Calculated properties

formula & symmetry & theory & result \\
\hline
CuYb & No. 62 & r2SCAN meta-GGA & Yb 5d PDOS at EF (states/eV/Yb atom) 0.55; Yb 4f PDOS at EF (states/eV/Yb atom) 0.75; Cu 3d PDOS at EF (states/eV/Cu atom) 0.055 \\
Ta2Sr3O7 & No. 139 & r2SCAN meta-GGA & Sr 4d PDOS at EF (states/eV/Sr atom) 0.069; Ta 5d PDOS at EF (states/eV/Ta atom) 0.94; O 2p PDOS at EF (states/eV/O atom) 0.041 \\
Ca4Pt2AgAu & R-3m & r2SCAN meta-GGA & Ca 3d PDOS at EF (states/eV/Ca atom) 0.53; Pt 5d PDOS at EF (states/eV/Pt atom) 0.12; Ag 4d PDOS at EF (states/eV/Ag atom) 0.021; Au 5d PDOS at EF (states/eV/Au atom) 0.028 \\
Pt2LuB & No. 180 & r2SCAN meta-GGA & Lu 5d PDOS at EF (states/eV/Lu atom) 0.38; Lu 4f PDOS at EF (states/eV/Lu atom) 0.00; Pt 5d PDOS at EF (states/eV/Pt atom) 0.075; B 2p PDOS at EF (states/eV/B atom) 0.10 \\
BaMgAgGa2 & Imm2 & r2SCAN meta-GGA & Ba 5d PDOS at EF (states/eV/Ba atom) 0.78; Ag 4d PDOS at EF (states/eV/Ag atom) 0.044; Ga 4s PDOS at EF (states/eV/Ga atom) 0.043; Ga 4p PDOS at EF (states/eV/Ga atom) 0.51 \\
Ga3V4Zr2C3 & No. 15 & r2SCAN meta-GGA & Zr 4d PDOS at EF (states/eV/Zr atom) 0.39; V 3d PDOS at EF (states/eV/V atom) 0.99; Ga 4s PDOS at EF (states/eV/Ga atom) 0.024; Ga 4p PDOS at EF (states/eV/Ga atom) 0.10; C 2p PDOS at EF (states/eV/C atom) 0.062 \\
Rh6Mo5V & No. 71 & r2SCAN meta-GGA & V 3d PDOS at EF (states/eV/V atom) 0.96; Mo 4d PDOS at EF (states/eV/Mo atom) 0.66; Rh 4d PDOS at EF (states/eV/Rh atom) 0.36 \\
GaAgCuSc & No. 216 & r2SCAN meta-GGA & Sc 3d PDOS at EF (states/eV/Sc atom) 0.73; Cu 3d PDOS at EF (states/eV/Cu atom) 0.089; Ag 4d PDOS at EF (states/eV/Ag atom) 0.054; Ga 4s PDOS at EF (states/eV/Ga atom) 0.021; Ga 4p PDOS at EF (states/eV/Ga atom) 0.28 \\
YMo2Fe5Co5 & P-1 & r2SCAN meta-GGA & Y 4d PDOS at EF (states/eV/Y atom) 0.44; Mo 4d PDOS at EF (states/eV/Mo atom) 1.03; Fe 3d PDOS at EF (states/eV/Fe atom) 0.52; Co 3d PDOS at EF (states/eV/Co atom) 0.84 \\
In2Zn2Rh3 & No. 12 & r2SCAN meta-GGA & Rh 4d PDOS at EF (states/eV/Rh atom) 0.53; Zn 3d PDOS at EF (states/eV/Zn atom) 0.016; In 5s PDOS at EF (states/eV/In atom) 0.072; In 5p PDOS at EF (states/eV/In atom) 0.30 \\
Sr2TiNbO6 & P4/mmm & r²SCAN+U & Sr 4d PDOS at EF (states/eV/Sr atom) 0.030; Ti 3d PDOS at EF (states/eV/Ti atom) 0.89; Nb 4d PDOS at EF (states/eV/Nb atom) 0.92; O 2p PDOS at EF (states/eV/O atom) 0.031 \\
Sn2Pd4YLa & No. 187 & r2SCAN meta-GGA & La 5d PDOS at EF (states/eV/La atom) 0.79; La 4f PDOS at EF (states/eV/La atom) 0.070; Y 4d PDOS at EF (states/eV/Y atom) 0.50; Pd 4d PDOS at EF (states/eV/Pd atom) 0.19; Sn 5s PDOS at EF (states/eV/Sn atom) 0.025; Sn 5p PDOS at EF (states/eV/Sn atom) 0.63 \\
TaNb2Ru & P4/mmm & r2SCAN meta-GGA & Ta 5d PDOS at EF (states/eV/Ta atom) 0.49; Nb 4d PDOS at EF (states/eV/Nb atom) 0.36; Ru 4d PDOS at EF (states/eV/Ru atom) 0.34 \\
Sn2Pt2Sr3 & No. 57 & r2SCAN meta-GGA & Sr 4d PDOS at EF (states/eV/Sr atom) 0.26; Pt 5d PDOS at EF (states/eV/Pt atom) 0.25; Sn 5s PDOS at EF (states/eV/Sn atom) 0.023; Sn 5p PDOS at EF (states/eV/Sn atom) 0.49 \\
GaCu3La2 & No. 25 & r2SCAN meta-GGA & La 5d PDOS at EF (states/eV/La atom) 0.83; La 4f PDOS at EF (states/eV/La atom) 0.10; Cu 3d PDOS at EF (states/eV/Cu atom) 0.070; Ga 4s PDOS at EF (states/eV/Ga atom) 0.035; Ga 4p PDOS at EF (states/eV/Ga atom) 0.66 \\
SnAl2Rh5Y2 & No. 127 & r2SCAN meta-GGA & Y 4d PDOS at EF (states/eV/Y atom) 0.093; Rh 4d PDOS at EF (states/eV/Rh atom) 0.16; Al 3p PDOS at EF (states/eV/Al atom) 0.082; Sn 5s PDOS at EF (states/eV/Sn atom) 0.040; Sn 5p PDOS at EF (states/eV/Sn atom) 0.14 \\
Al5AuCo4 & No. 123 & r2SCAN meta-GGA & Co 3d PDOS at EF (states/eV/Co atom) 0.34; Au 5d PDOS at EF (states/eV/Au atom) 0.065; Al 3p PDOS at EF (states/eV/Al atom) 0.12 \\
CoIr2 & Cmcm & r2SCAN meta-GGA & Co 3d PDOS at EF (states/eV/Co atom) 0.83; Ir 5d PDOS at EF (states/eV/Ir atom) 0.66 \\
ScCu6Ga4 & P-6m2 & r2SCAN meta-GGA & Sc 3d PDOS at EF (states/eV/Sc atom) 0.91; Cu 3d PDOS at EF (states/eV/Cu atom) 0.099; Ga 4s PDOS at EF (states/eV/Ga atom) 0.048; Ga 4p PDOS at EF (states/eV/Ga atom) 0.37 \\
ordered Ba0.375Ca0.625 & No. 166 & r2SCAN meta-GGA & Ba 5d PDOS at EF (states/eV/Ba atom) 0.97; Ca 3d PDOS at EF (states/eV/Ca atom) 0.48 \\
Ga2AgPd8 & No. 12 & r2SCAN meta-GGA & Pd 4d PDOS at EF (states/eV/Pd atom) 0.44; Ag 4d PDOS at EF (states/eV/Ag atom) 0.067; Ga 4s PDOS at EF (states/eV/Ga atom) 0.071; Ga 4p PDOS at EF (states/eV/Ga atom) 0.30 \\
V2Sc2C3 & No. 12 & r2SCAN meta-GGA & Sc 3d PDOS at EF (states/eV/Sc atom) 0.53; V 3d PDOS at EF (states/eV/V atom) 1.02; C 2p PDOS at EF (states/eV/C atom) 0.10 \\
InPd3P & No. 1 & r2SCAN meta-GGA & Pd 4d PDOS at EF (states/eV/Pd atom) 0.17; In 5s PDOS at EF (states/eV/In atom) 0.089; In 5p PDOS at EF (states/eV/In atom) 0.21; P 3p PDOS at EF (states/eV/P atom) 0.33 \\
GaCo3 & No. 59 & r2SCAN meta-GGA & Co 3d PDOS at EF (states/eV/Co atom) 0.77; Ga 4s PDOS at EF (states/eV/Ga atom) 0.052; Ga 4p PDOS at EF (states/eV/Ga atom) 0.23 \\
ordered Ta2.5Nb0.5Ir & No. 115 & r2SCAN meta-GGA & Ta 5d PDOS at EF (states/eV/Ta atom) 0.30; Nb 4d PDOS at EF (states/eV/Nb atom) 0.39; Ir 5d PDOS at EF (states/eV/Ir atom) 0.22 \\
Ca3Si5 & Fdd2 & r2SCAN meta-GGA & Ca 3d PDOS at EF (states/eV/Ca atom) 0.15; Si 3p PDOS at EF (states/eV/Si atom) 0.18 \\
ScMgNi & Cmcm & r2SCAN meta-GGA & Sc 3d PDOS at EF (states/eV/Sc atom) 0.77; Ni 3d PDOS at EF (states/eV/Ni atom) 0.37 \\
Co5PdPt6 & Cmmm & r2SCAN meta-GGA & Co 3d PDOS at EF (states/eV/Co atom) 0.64; Pd 4d PDOS at EF (states/eV/Pd atom) 0.44; Pt 5d PDOS at EF (states/eV/Pt atom) 0.29 \\
Ga2MnHf & No. 62 & r2SCAN meta-GGA & Hf 5d PDOS at EF (states/eV/Hf atom) 0.74; Mn 3d PDOS at EF (states/eV/Mn atom) 0.76; Ga 4s PDOS at EF (states/eV/Ga atom) 0.029; Ga 4p PDOS at EF (states/eV/Ga atom) 0.20 \\
InMnHf4 & No. 15 & r2SCAN meta-GGA & Hf 5d PDOS at EF (states/eV/Hf atom) 0.88; Mn 3d PDOS at EF (states/eV/Mn atom) 0.53; In 5s PDOS at EF (states/eV/In atom) 0.024; In 5p PDOS at EF (states/eV/In atom) 0.39 \\
MnPS & Pmn21 & r2SCAN meta-GGA & Mn 3d PDOS at EF (states/eV/Mn atom) 0.38; P 3p PDOS at EF (states/eV/P atom) 0.40; S 3p PDOS at EF (states/eV/S atom) 0.10 \\
PuSi2 & P6/mmm & r2SCAN meta-GGA & Pu 6d PDOS at EF (states/eV/Pu atom) 0.19; Pu 5f PDOS at EF (states/eV/Pu atom) 0.85; Si 3p PDOS at EF (states/eV/Si atom) 0.087 \\